Computed values

Compound  Space group  Case  Method  Result
tetragonal HfS  I41md, No. 109  in the TiS lattice  GGA-PBEsol  mean NN distance 2.447 Å; Hf-site bond length averaged over the 6 nearest neighbours 2.448 Å
rhombohedral ordered GaP0.4As0.6  R3m, No. 160  in the In5P2As3 lattice  r²SCAN  mean NN distance 2.581 Å; Ga-site bond length averaged over the 4 nearest neighbours 2.610 Å
monoclinic PtTe5  P2/m, No. 10  [010], [100] shear strain component = +2.25%  r²SCAN  mean NN distance 2.773 Å; min. Pt–1NN distance 2.720 Å; maximum distance from Pt to its first-shell neighbors 2.738 Å
SrCu2O4  Pmna  on the lattice of CaCu2O4  r²SCAN  mean NN distance 1.892 Å; Sr-site bond length averaged over the 8 nearest neighbours 2.459 Å
β-ErH2  -  biaxially strained by +2% in the (110) plane, cell otherwise fixed  GGA-PBEsol  mean NN distance 2.252 Å; min. H–1NN distance 2.252 Å; maximum distance from H to its first-shell neighbors 2.265 Å
hexagonal O6SiSrTe  P-6c2, No. 188  in the BaSiTeO6 lattice  r²SCAN  mean NN distance 1.925 Å; Sr-site bond length averaged over the 6 nearest neighbours 2.661 Å
monoclinic ordered LaTa0.5Nb0.5Se4  C2, No. 5  in the Lu2TaNbSe8 lattice  r²SCAN  mean NN distance 2.543 Å; La-site bond length averaged over the 8 nearest neighbours 2.968 Å
MoPt  P-6m2  on the lattice of MoRu  r²SCAN  mean NN distance 2.725 Å; Pt-site bond length averaged over the 12 nearest neighbours 2.739 Å